With HISS, we obtain for the C-H pair (C_O–H_i) in monoclinic hafnia (P21/c, no. 14) (at the O site with 3 Hf neighbors (average distance 2.08 Å), spin moment 0 μB in the +3 charge state and 1 μB in the +2 charge state, with the +2 charge state in a metastable structure) (remark: it has rearranged away from the named sites; one charge is never the lowest (negative U); such values missed their lab check) a lattice relaxation energy in charge state +3, starting from the relaxed structure of charge state +2 of 1.32 eV, a S (q = +3, from the q = +2 geometry) of 44, an accepting-mode phonon energy ħΩ for charge state +3, along the +3/+2 configuration coordinate of 26 meV, a lattice relaxation energy in charge state +2, starting from the relaxed structure of charge state +3 of 1.10 eV, a S (q = +2, from the q = +3 geometry) of 34 and an accepting-mode phonon energy ħΩ for charge state +2, along the +3/+2 configuration coordinate of 26 meV.

With HISS, we obtain for interstitial H in a-InGaZnO4 at a reduced density of 5.24 g/cm³ (EF at CBM, ½H2 as reference state, 168-atom structure no. 3) (remark: a learned potential made the glass; not checked against measurements) a formation energy of the energetically most favourable site, charge +1 of -0.88 eV, a minimum formation energy across sites in the -1 charge state, excluding non-hydride configurations at -1 of -0.02 eV and a lowest formation energy over all sites for a hydroxyl next to two trapped electrons at charge -1 of -1.06 eV.

With B2GP-PLYP-D3(BJ)//ωB97X-D3(BJ), we obtain for the gas-phase dissociative ionization e⁻ + Hf(NH2)(NMe2)2 → Hf(NH2)(NMe2)⁺ + NMe2 + 2 e⁻ (remark: not checked against measurements) a thermochemical threshold at 0 K of 9.80 eV.

With r2SCAN+rVV10, we obtain for a full inhibitor layer of benzotriazole (bound by benzotriazole → C6H5N3*) on clean Ru(0001) surface (grafting density 1.9 molecules/nm², 1.57 nm² simulation cell) a work function of 3.74 eV.

With r2SCAN+rVV10, we obtain for one N2 molecule in normal-density SiO2 continuous random network generated by bond switching (at the migration bottleneck of one glass model, inside a ring with 8 Si and 8 O members, centred 2.03 Å from the nearest atom before gas insertion, tightest contact 2.52 Å from guest N to host O) (remark: the glass is a bond-switching model; the top is approximate, as no saddle converged) a hopping distance for the barrier crossing of 6.2 Å, a largest net host-atom displacement for the hop across the barrier of 0.0 Å, an Em of that single hop from its higher-energy site (coarser settings) of 1.26 eV and an ETS − E(deeper site) for that single hop at coarser settings of 1.27 eV.

Calculations on wurtzite-type AlN with lanthanum on 25% of the cation sites, filling adjoining basal planes sequentially (relaxed lattice, Al36La12N48 simulation cell) with r2SCAN+rVV10 (remark: this method missed its lab check; the cell is held, and may deform if free) yield an ordinary component of the high-frequency dielectric tensor, E ⊥ c of 6.80 and an εzz^∞ (z ∥ c) of 5.63.

Calculations on atomic O adsorbed on bare GaSb(110) (coverage 0.63 per nm²) with r2SCAN+rVV10 yield a min. d(O–Sb), adsorbate O to surface Sb of 1.98 Å and a min. d(O–Ga), adsorbate O to surface Ga of 1.79 Å.

Calculations on the band of the Ge-O stretch of O bonded to Ge and Hf (mixed with the Hf-O stretch of O bonded to Ge and Hf; one mode per cell) at the reacting site after the step O-H* + Hf(NEtMe)4 → O-Hf(NEtMe)3* + HNEtMe on (OH + H)/Ge(100)-(2×1) with one pair on every dimer and all pairs oriented alike along the row (slab model with a cell area of 1.3 nm²) with r2SCAN+rVV10 (remark: the product may have lower forms) yield a harmonic vibrational frequency of 854 1/cm.

With RPBE on r2SCAN geometries, we obtain for Si migration by the vacancy mechanism in WSi2 (I4/mmm) (self-diffusion) (remark: not checked against measurements; activation energies built on it missed their lab check) a migration barrier within the (001) plane of 0.62 eV and an Em (3D), upper bound of 1.15 eV.

Calculations on a pair of neutral In and W atoms in vacuum (lowest-energy electronic solution found, head-on encounter, energy as ECM) with scalar-relativistic PBE0 (remark: not checked against measurements; lacks spin-orbit coupling, which matters here) yield a minimum internuclear distance at a collision energy of 1 eV of 2.170 Å, a minimum internuclear distance at a collision energy of 3 eV of 2.029 Å, a minimum internuclear distance at a collision energy of 10 eV of 1.794 Å, a minimum internuclear distance at a collision energy of 30 eV of 1.530 Å and a minimum internuclear distance at a collision energy of 100 eV of 1.237 Å.

With r2SCAN+rVV10 on rescaled rev-vdW-DF2 geometries, we obtain for Cu in place of one Al atom 2.5 Å below the Al/Sc-terminated Al3Sc(111) surface (remark: the same calculation in rev-vdW-DF2 missed its lab check on pure metals) an energy to replace one aluminum atom with copper using the elemental solids as reservoirs of 0.56 eV and a ΔE_seg (this site minus the equivalent site at 4.9 Å depth) of 0.18 eV.

Calculations on a Nb substitutional on Ga in ZB gallium(III) arsenide (neutral charge state, spin magnetic moment 2 μB) with DFT (r2SCAN) yield a diagonal element of the isotropic on-site force-constant matrix of Nb of 13.9 eV/Å².